Ag8 In1(100) slab (I4/mmm, No. 139), 4.3 Å film / r²SCAN+D3(BJ)-ATM / γ_surf: 1.23 J/m2
Au1 Ga3 Ge2 La3(10-10) slab (P-62m, No. 189), 6.3 Å film / PET-MAD-S 1.6 (machine-learned potential) / γ_surf: 0.90 J/m2
Ge2 Lu2 Mg1(100) slab (P4/mbm, No. 127), 10.6 Å film / BEEF-vdW (remark: doubtful: it includes the strain energy of another functional's geometry) / γ_surf: 1.39 J/m2
TiRu3P2 (Pmc21), (010) surface, 6.8 Å film / LDA (remark: doubtful: it includes the strain energy of another functional's geometry) / γ_surf: 2.72 J/m2